When rock-salt terbium monoarsenide (under uniaxial strain of +1% in the [110] direction, other dimensions fixed) is calculated with MACE-MPA-0 (machine-learned potential), the total energy per atom referenced to zero strain is 1.070 meV/atom and the σ (uniaxial, tension positive) is 1.355 GPa.

We ran PBE+D3(BJ) on CuGaO₂ (copper(I) gallium oxide) (P3m1) (+1% isotropic strain within the (0001) plane) and found that its density of states within about 0.4 eV of the Fermi energy is 0.394 states/eV per atom, its spin polarisation of the electronic states near the Fermi level is -10.53 % and its maximum atom-resolved spin moment is 0.160 μB.

We ran rev-vdW-DF2 on W2Mo2Se5Te3 (P3m1) (-3% uniaxial strain along [11-20]) and found that its mean atomic volume is 21.9 A^3/atom.

When Cd4Hg2SSe5 (P3m1) is calculated with mBJ, the calculated band-gap energy is 0.98 eV.